| Compound | Symmetry | Functional | Bulk modulus [GPa] |
|---|---|---|---|
| As₂S₅ | P1̄ | r2SCAN meta-GGA | 9 |
| MgPt₂Si₂ | P2₁/m | r2SCAN meta-GGA | 104 |
| La2PbH2 | I4/mmm | r2SCAN meta-GGA | 55 |
| Sc₅Te₃ | P6₃/mcm | r2SCAN meta-GGA | 74 |
| HfNi₄As₂ | P4₂/mnm | r2SCAN meta-GGA | 191 |
| alpha-CdSO₄ | Pmn2₁ | r2SCAN meta-GGA | 69 |
| ErTiP | P4/nmm | r2SCAN meta-GGA | 115 |
| ilmenite-type ZnTiO₃ | R3̄ | r2SCAN meta-GGA | 194 |
| HfTa₃Si₂ | Fmm2 | r2SCAN meta-GGA | 206 |
| NaCr₂S₄ | P2/m | r2SCAN meta-GGA | 45 |
| Rb3Ca2Cl7 | I4/mmm | r2SCAN meta-GGA | 22 |
| LiV₄O₁₀ | P1 | r2SCAN+U | 31 |